free-standing 1H-MoS₂ monolayer with one top-face S monovacancy and a single H atom on the sheet, where it lands from above by r2SCAN+rVV10 -> harmonic frequency of the adsorbate's highest mode (frozen substrate) 1106 cm^-1, 2nd highest harmonic normal-mode frequency of the guest with all host atoms fixed 939 cm^-1, fixed-sheet ν̃_harm of the 3rd highest guest mode 416 cm^-1
H (one atom) on suspended Stone-Wales-defective graphene, at the transition state for passing through by r2SCAN+rVV10 (remark: bonds of the sheet break open) -> harmonic frequency of the adsorbate's highest mode (frozen substrate) 3543 cm^-1, 2nd highest harmonic normal-mode frequency of the guest with all host atoms fixed 1251 cm^-1, 3rd highest harmonic frequency of the guest with the sheet frozen, imaginary given as negative -225 cm^-1